When a C atom (in C11H13Hf; bonded to H, 2 C and Hf; one of 10 alike) of reacted HfCp2Me2 (split into C11H13Hf (on O) and CH3 (on Si)) on dried amorphous SiO2 surface with strained, exposed Si and a free OH density of 1.4 nm⁻² (coverage 0.69 per nm²) is calculated with HSE06 ΔSCF on r2SCAN+rVV10 geometries (remark: not checked against measurements; one small patch, and a learned potential made the glass; the surface is metastable, as it has a lower form; other products may be lower), the core-level C 1s binding-energy shift (relative to C bonded to H, 2 C and Hf in gaseous HfCp2Me2) is 0.10 eV.

When the gas-phase dissociation GaMe(OSiMe3) → Ga(OSiMe3) + CH3 is calculated with r2SCAN-D4//ωB97X-D3(BJ) (remark: not checked against measurements), the BDE at 0 K is 0.80 eV.